Calculated properties

formula	case	method	remark	segregation energy from a substitutional site in bulk Al3Sc (negative if bound) (most stable site) [eV]
Ta substituting for Sc at the Σ5 (210)[001] symmetric tilt grain boundary in L12 Al3Sc	one solute atom per 1.12 nm²	DFT-PBEsol	not checked against measurements	-0.14
Sc substituting for Al at the Al$_3$Sc(111)/Ti-terminated TiN(111) coincidence interface	interface area per antisite atom 0.87 nm², commensurate at 1:4 surface cells, 0° twist, TiN strains -3.4% / -3.4%	DFT (r2SCAN)	not checked against measurements; an idealized interface, with no sites tried inside the TiN	-0.11